Computed values

- CO/β-Si3N4(0001) adsorption system, bare surface, coverage 0.67 per nm², intact: ωB97M-V//r2SCAN+rVV10 (remark: not checked against measurements; the surface is metastable, as it has a lower form) adsorption energy E_ads (negative = exothermic) -1.63 eV
- Si(OEt)4 adsorbed on bare α-quartz SiO2(0001), closed by siloxane bridges, coverage 0.70 per nm², intact: RPBE-D3//r2SCAN+rVV10 (remark: not checked against measurements) adsorption energy E_ads (negative = exothermic) -0.74 eV
- EtSH adsorbed on Ru(0001), with a full layer of H in fcc hollows, coverage 0.99 per nm², intact: rev-vdW-DF2 (remark: not checked against measurements) adsorption energy E_ads (negative = exothermic) -0.40 eV
- ZrCl4 on pristine rutile-type TiO2(110), coverage 0.87 per nm², intact: RPBE-D3//r2SCAN+rVV10 (remark: not checked against measurements; depends on the slab's thickness; at best metastable, as a reacted form is lower in r2SCAN+rVV10) adsorption energy E_ads (negative = exothermic) -1.58 eV
- atomic H adsorbed on Si(111), with one OH on each top Si atom, coverage 0.87 per nm²: HSE06-D3//r2SCAN+rVV10 (remark: not checked against measurements; an idealized termination; a bond of the surface opens) adsorption energy E_ads (negative = exothermic) -1.06 eV, energy of adsorption from half an isolated H2 molecule 1.21 eV
- BF3 adsorbate on a bare α-Al2O3(0001) slab, coverage 0.73 per nm², intact: r2SCAN+rVV10 (remark: not checked against measurements; partly dissociated, with a bond stretched by over 18%) adsorption energy E_ads (negative = exothermic) -1.79 eV
- TiCl4 adsorbate on non-crystalline HfO2 with an areal density of 6.7 OH groups per nm², coverage 0.84 per nm², intact: ωB97M-V//r2SCAN+rVV10 (remark: not checked against measurements; one small patch, and a learned potential made the glass; a bond of the surface opens) adsorption energy E_ads (negative = exothermic) -2.45 eV
- HCOOH adsorbed on θ-TaN(0001) whose next N layer is fully replaced by NH, coverage 1.12 per nm², intact: vdW-DF2 (remark: not checked against measurements; an idealized termination) adsorption energy E_ads (negative = exothermic) -0.37 eV
- SiH3(NiPr2)* on β-Ga2O3(010) fluorinated with 2.9 on-top and 8.7 bridging F per nm², coverage 0.73 per nm², intact: r2SCAN+rVV10 (remark: not checked against measurements; the surface is metastable, as it has a lower form; at best metastable, as a reacted form is lower in r2SCAN+rVV10) adsorption energy E_ads (negative = exothermic) -1.43 eV
- HF adsorbed on bare Si0.5Ge0.5(100), with buckled dimers (p(2×2)), coverage 0.82 per nm², intact: rev-vdW-DF2//r2SCAN+rVV10 (remark: the same calculation in r2SCAN+rVV10 missed its lab check; one random arrangement of the alloy) adsorption energy E_ads (negative = exothermic) -0.27 eV
- CH4 adsorbed on bare bixbyite In2O3(111), coverage 0.56 per nm², intact: ωB97M-V//r2SCAN+rVV10 adsorption energy E_ads (negative = exothermic) -0.32 eV
- Si2H6 adsorbed on Cl-precovered Mo(110) with 5.3 Cl atoms per nm², 1.12 nm² cell: r2SCAN+rVV10//rev-vdW-DF2 (remark: the same calculation in rev-vdW-DF2 missed its lab check on clean surfaces; an adsorbate has partly split; it may split as it lands) E_ads (negative if bound) -3.08 eV